When the initial uptake of MoOCl4 after the inhibitor pyridine (100 Pa; a full layer wherever it stays) on clean Mo(110) surface versus an a-SiO<sub>2</sub> surface with 4.1 OH groups per nm² (precursor supplied at 10 Pa) is calculated with transition-state theory on rev-vdW-DF2//r2SCAN+rVV10 (no better than guessing on published processes) (remark: this method missed its lab check on sticking probabilities; first steps on ideal surfaces, not a film's selectivity; one patch of a glass that a learned potential made; the limits are for a further step that takes 1 s or no time; the slab has a lower form; this approach missed its lab check on selectivity; uptake on Mo(110) may be too high), the lower bound on log10 of the ratio of uptake rates, Mo(110) to SiO<sub>2</sub>, at 550 °C is -2.4 and the upper end of the range of log10(rate on Mo(110) / rate on SiO<sub>2</sub>) for uptake at 550 °C is 3.2.